Calculations on KPd2O3 (R-3m) (carriers: holes) with HSE06 without spin-orbit coupling, at 300 K yield a m*_DOS,h (HSE06, w/o SOC) of 7.04 m_0.